According to DFT-HSE06, monoclinic Ba₃SrAg₄Se₆ (space group Cm) (-1.5% biaxial strain in the (100) plane) (remark: without LO-TO splitting) has a highest zone-center phonon of 177 cm⁻¹.